First-principles data

When Pd2CuSn4 [R-3m] (+3% biaxial strain in the (11-20) plane, other dimensions held) is calculated with DFT-PBEsol, the density of states within about 0.2 eV of the Fermi level is 0.401 states/eV per atom, the energy relative to the unstrained cell is 22.39 meV/atom and the mean in-plane stress, positive in tension is 5.371 GPa.
We ran r2SCAN-L on trigonal Rh₃Zn₂Sb [P-3m1] and found that its density of states within about 0.2 eV of the Fermi level is 0.579 states/eV per atom.
When hexagonal Y₆FeBi₂ [P-62m] (in the Y₆FeSb₂ lattice) is calculated with DFT (LDA), the density of states within about 0.2 eV of the Fermi level is 1.057 states/eV per atom and the largest spin moment on one atom is 0.000 μB.
When orthorhombic Ti₃Rh₂Cu₂Al [Pmm2] (+1.6% (001) biaxial strain) is calculated with DFT (LDA), the density of states within about 0.2 eV of the Fermi level is 0.932 states/eV per atom.
When CdSn3S3Te [R3m] (on the lattice of CdZn3S3Te) is calculated with DFT (LDA), the density of states within about 0.2 eV of the Fermi level is 0.543 states/eV per atom.
We ran DFT-PBEsol on trigonal Ru₂AgCu₅ [P3m1] (ε_[0001] = +3%, uniaxial) and found that its density of states within about 0.2 eV of the Fermi level is 0.798 states/eV per atom, its energy relative to the unstrained cell is 7.813 meV/atom and its uniaxial stress, positive in tension is 6.641 GPa.
When trigonal ordered GeS₁.₅Te₀.₅ [P3m1] (in the Sn₂S₃Te lattice) is calculated with v2-sregTM, the density of states within about 0.2 eV of the Fermi level is 0.311 states/eV per atom.
We ran DFT-PBEsol on LaSm3N4 [Pm-3m] (-2.4% uniaxial strain along [110]) (remark: doubtful: the average over energy may be far from the value at the Fermi level itself, and can even change the other way) and found that its density of states within about 0.2 eV of the Fermi level is 2.465 states/eV per atom.
When hexagonal Zr₃Co₂Sn₃ [P-62m] is calculated with DFT (r2SCAN), the density of states within about 0.2 eV of the Fermi level is 0.672 states/eV per atom.
When monoclinic TaWAl₆ [C2/m] is calculated with vdW-DF-C09, the density of states within about 0.2 eV of the Fermi level is 0.406 states/eV per atom.
We ran DFT-PBEsol on orthorhombic MnFe₃Co₃Pt [Pmm2] (+1.6% (010) biaxial strain) and found that its density of states within about 0.2 eV of the Fermi level is 0.877 states/eV per atom, its spin polarisation near the Fermi level is -9.08 %, its largest spin moment on one atom is 2.772 μB, its energy relative to the unstrained cell is 6.800 meV/atom and its mean in-plane stress, positive in tension is 5.693 GPa.
We ran revTPSS on Nb3Pt2 [P63/mmc] and found that its density of states within about 0.2 eV of the Fermi level is 0.897 states/eV per atom.
We ran v2-sregTM on orthorhombic Sc₄In₃Se [Cmmm] and found that its density of states within about 0.2 eV of the Fermi level is 0.663 states/eV per atom.
We ran DFT-PBEsol on cubic Sc₆HfGeN [F-43m] and found that its density of states within about 0.2 eV of the Fermi level is 1.021 states/eV per atom.
When NbTi2Te6 [C2/m] is calculated with r2SCAN+rVV10, the density of states within about 0.2 eV of the Fermi level is 0.582 states/eV per atom.
When rhombohedral PtNiF₂ [R-3m] (+1.2% (0001) biaxial strain) is calculated with r2SCAN+rVV10, the density of states within about 0.2 eV of the Fermi level is 0.564 states/eV per atom, the mean Fermi velocity is 3.302 10⁵ m/s, the spin polarisation near the Fermi level is 2.10 %, the largest spin moment on one atom is 1.701 μB, the energy relative to the unstrained cell is 2.666 meV/atom and the mean in-plane stress, positive in tension is 2.660 GPa.